First-principles data

U3MnSb5 (P63/mcm) was studied in r2SCAN, where its barycentre of the filled part of the Sb 5s band referenced to the Fermi energy equals -9.48 eV, its 5p-projected electron count per Sb site in the occupied bands equals 3.4 and its barycentre of the filled part of the Sb 5p band referenced to the Fermi energy equals -2.81 eV.